DFT results

crystal	space group	method	result
Hg4Ti6Ta4O25	No. 3	r²SCAN+U	shear modulus 50 GPa; Young's modulus 128 GPa
MgGa3Ru4(BO3)8	No. 148	DFT-r2SCAN	volume 8.9 Å³/atom